DFT results

* bare Mo(110), C atom (in C2H6N; bonded to 3 H and N; one of 2 alike) of the adsorbed product of the step SiMe3(NMe2) → SiMe3* + NMe2*, coverage 0.89 per nm²: RPBE ΔSCF on r2SCAN+rVV10 geometries (remark: not checked against measurements; the product may have lower forms) C 1s binding energy plus the adsorbate-free surface's work function, minus the 1s binding energy of C bonded to 3 H and one N in gas-phase Me3SiNMe2 -1.29 eV
* α-cristobalite SiO2(101) with 4.9 single silanols per nm², C atom (in C8H21HfN2; bonded to 3 H and C; one of 4 alike) of the adsorbed product of the step O-Hf(NEt2)3* → O-HfH(NEt2)2* + EtN=CHMe (earlier: Hf(NEt2)4 binds at O-H and loses NEt2 as HNEt2), coverage 0.61 per nm²: PBEsol ΔSCF on r2SCAN+rVV10 geometries (remark: not checked against measurements; the product may have lower forms) core-level C 1s binding-energy shift (relative to C bonded to 3 H and C in gaseous Hf(NEt2)4) 0.07 eV
* bare Ru(0001) slab, C atom (in CH3; bonded to 3 H, and to 3 Ru of the surface) of reacted SiMe3F (split into C2H6FSi (on Ru) and CH3 (on Ru)), 0.99 nm⁻² coverage: RPBE ΔSCF on r2SCAN+rVV10 geometries (remark: not checked against measurements; other products may be lower) core-level C 1s binding-energy shift (relative to C bonded to 3 H and Si in gaseous SiMe3F, after adding the adsorbate-free surface's work function) -0.64 eV
* hydrogen-passivated Si(100)-2×1 surface with a single H on every dimer atom, C atom (in C2H6Al; bonded to 3 H and Al; one of 2 alike) of the adsorbed product of the step Si-H* + AlMe3 → Si-AlMe2* + CH4, 0.85 nm⁻² coverage: PBEsol ΔSCF on r2SCAN+rVV10 geometries (remark: not checked against measurements; the product may have lower forms) C 1s core-electron binding energy shift (ΔCEBE) relative to C attached to 3 H and Al in an isolated Al(CH3)3 molecule -0.97 eV